Computed values

| crystal | space group | theory | calculated electronic band gap at the HISS level [eV] | calculated HISS minimum direct gap minus fundamental gap [eV] |
|---|---|---|---|---|
| ZnBe3Te4 | I-42m | HISS | 3.00 | 0.00 |